When MgZnCd4O6 in Cm is calculated with AM05+U, the mh* (harmonic average over directions) is 0.320 mₑ. When a neutral Nb vacancy in Nb2VSi6 in C222 (36-atom cell, from the pure elements) is calculated with r2SCAN+SOC (remark: doubtful: it includes the strain energy of another functional's geometry), the formation energy is 3.85 eV.